Simulation summary

Crystal & Space group & Case & Functional & Result \\
\hline
orthorhombic LaYO3 & Pnma & Ca substituting for Y, 1 in 8 & r2SCAN & lattice constant a 6.094 Å; length of lattice vector b 8.547 Å; c-axis length 5.877 Å; average nearest-neighbor distance at the 6-coordinate dopant site 2.319 Å; volume change per atom 0.191 % \\
W2S3Te & C2/m & sheet, 3 layers & rVV10 & theoretical energy band gap 0.7 eV \\
Zr$_{3}$IrN & Cmcm & neutral vacancy on the Zr sublattice ($\mathrm{V_{Zr}}$) (15-fold site), 30-atom host supercell, chemical potentials taken from the elemental phases & PBEsol & defect formation energy 4.2 eV \\
HfAuIn & Cmcm & Zn atom occupying an Au lattice site ($\mathrm{Zn_{Au}}$), 1 out of 10 & HSE06 & DOS within ~0.4 eV of E$_{F}$ 0.299 states/eV per atom \\